Simulation summary

## TlBaYSi3O9 (P-1, no. 2), temperature: 300
DFT-HSE06 results
lattice thermal conductivity in HSE06 at 300 K in the best direction: 1.40 W/(m K)
mean lattice thermal conductivity with one isotope of each element at 300 K by the Boltzmann equation in HSE06: 1.22 W/(m K)
share of the heat-carrying phonons' scattering that is by four-phonon collisions at 300 K by the Boltzmann equation in HSE06: 13.0 %
free path beyond which half of the heat is carried at 300 K by the Boltzmann equation in HSE06: 3.7 nm
lattice thermal conductivity along a at 300 K by the Boltzmann equation in HSE06: 1.25 W/(m K)
lattice thermal conductivity along b at 300 K by the Boltzmann equation in HSE06: 1.12 W/(m K)

## TlBaMg3V3O12 (C2/c), temperature: 300
DFT-HSE06 results
lattice thermal conductivity in HSE06 at 300 K in the best direction: 1.62 W/(m K)
mean lattice thermal conductivity with one isotope of each element at 300 K by the Boltzmann equation in HSE06: 1.31 W/(m K)
share of the heat-carrying phonons' scattering that is by four-phonon collisions at 300 K by the Boltzmann equation in HSE06: 12.7 %
free path beyond which half of the heat is carried at 300 K by the Boltzmann equation in HSE06: 3.9 nm
lattice thermal conductivity along a at 300 K by the Boltzmann equation in HSE06: 1.24 W/(m K)
lattice thermal conductivity along b at 300 K by the Boltzmann equation in HSE06: 1.07 W/(m K)

## SrHfGeO5 (C2/c), temperature: 300
DFT-HSE06 results
lattice thermal conductivity in HSE06 at 300 K in the best direction: 3.52 W/(m K)
mean lattice thermal conductivity with one isotope of each element at 300 K by the Boltzmann equation in HSE06: 2.67 W/(m K)
share of the heat-carrying phonons' scattering that is by four-phonon collisions at 300 K by the Boltzmann equation in HSE06: 12.4 %
free path beyond which half of the heat is carried at 300 K by the Boltzmann equation in HSE06: 8.2 nm
lattice thermal conductivity along a at 300 K by the Boltzmann equation in HSE06: 2.86 W/(m K)
lattice thermal conductivity along b at 300 K by the Boltzmann equation in HSE06: 2.18 W/(m K)